bond cleavage in NH3* to yield NH2* and H* on Mo(110) with an acetylacetonate adlayer of 1.7 ligands nm⁻², 1.75 nm² cell, acac: acetylacetonate / r2SCAN+rVV10//rev-vdW-DF2 (remark: the same calculation in rev-vdW-DF2 missed its lab check on clean surfaces' barriers; the search may have missed a lower arrangement of the layer; any barrier to entering the layer is left out) / apparent activation energy relative to the gas-phase reactant: -0.35 eV
the reaction Si2H6* → SiH3SiH2* + H* on Ir(211) precovered with 1.6 hfac per nm², 1.82 nm² cell, hfac: hexafluoroacetylacetonate / RPBE//rev-vdW-DF2 (remark: any barrier to entering the layer is left out) / apparent activation energy relative to the gas-phase reactant: 1.21 eV